DFT results

With r2SCAN+rVV10, we obtain for P6_3/mmc MoS2 (0001) on Fdd2 PdF4 (110), lattice match 2 an interfacial work of separation of 0.472 J m⁻², a shortest nearest-neighbor distance across the interface of 2.68 Å and a potential step due to the interface dipole of -3.18 eV.
Calculations on Fm-3m YP (100) on Fd-3m PrPt2 (100) with r2SCAN+rVV10 yield an interfacial work of separation of 1.92 J m⁻², a shortest nearest-neighbor distance across the interface of 2.36 Å and a Φ(YP) − Φ(PrPt2) of -0.222 eV.
Calculations on P6_3/mmc MoTe2 (0001) on Pnnm RuP2 (001) with r2SCAN+rVV10 yield an interfacial work of separation of 0.883 J m⁻², a shortest nearest-neighbor distance across the interface of 2.66 Å and a potential step due to the interface dipole of -0.606 eV.
Calculations on Fm-3m SrF2 (111) on F-43m InP (111)A, lattice match 3 with r2SCAN+rVV10 yield an interfacial work of separation of 0.756 J m⁻², a shortest nearest-neighbor distance across the interface of 2.30 Å and a potential step due to the interface dipole of -0.817 eV.